BaSrAgSb (F-43m)
functional: PBEsol
computed E_gap (HOMO-LUMO): 0.121 eV

In3As2Sb (P63mc), Si substituting for As (site 1 of 2), 1 in 12
functional: vdW-DF
computed E_gap (HOMO-LUMO): 0.000 eV

chalcopyrite AIS (I-42d), Hg_In center, 1 of 10 replaced
functional: LDA
computed E_gap (HOMO-LUMO): 0.000 eV
computed largest energy gap near the Fermi level: 0.346 eV
observed: undoped AgInS2 (chalcopyrite, I-42d): band gap = 1.9 eV

SrCuAs (I41md)
functional: PBEsol
computed E_gap (HOMO-LUMO): 0.000 eV

MgZrF6 (Fm-3m), V substituting for Zr, 1 in 4
functional: HSE06
computed E_gap (HOMO-LUMO): 3.478 eV
total spin moment per cell: 1 μ_B
highest spin magnetic moment among all atomic sites: 0.963 μ_B

BaPt2P3 (P21/c), Au_Pt center (site 2 of 3), 1 of 8 replaced
functional: HSE06
computed E_gap (HOMO-LUMO): 0.000 eV

Ba3Sc2Bi4 (C2/m), neutral Sc-on-Bi antisite (3-fold site), 27-atom cell
functional: N12
remark: doubtful: the moment doesn't fit the electron count, so bands are partly filled on this k-mesh
computed E_gap (HOMO-LUMO): 0.000 eV

MgCd4Zn3O8 (P3m1), neutral Zn-on-Cd antisite (site 2 of 4), 48-atom cell
functional: LDA
computed E_gap (HOMO-LUMO): 0.027 eV

Sr3ScRhO6 (R-3c), Pd_Rh center, 1 of 4 replaced
functional: HSE06
computed E_gap (HOMO-LUMO): 1.530 eV
total spin moment per cell: 1 μ_B
highest spin magnetic moment among all atomic sites: 0.527 μ_B

Ga3AlN2P2 (P1), neutral Al vacancy (4-fold site), 32-atom cell
functional: PBEsol
remark: doubtful: it relaxed to a cell whose proportions differ from the given one's by over 8%
computed E_gap (HOMO-LUMO): 0.000 eV

Cu2HgSnTe4 (I-42m), vanadium substitutional on Hg, 1 of 4 replaced
functional: r2SCANh
remark: doubtful: the moment doesn't fit the electron count, so bands are partly filled on this k-mesh
computed E_gap (HOMO-LUMO): 0.000 eV
total spin moment per cell: 2.5 μ_B
highest spin magnetic moment among all atomic sites: 2.517 μ_B

YHfCoAs2 (P63mc), As_Hf[0] center, 30-site supercell
functional: r2SCAN
computed E_gap (HOMO-LUMO): 0.000 eV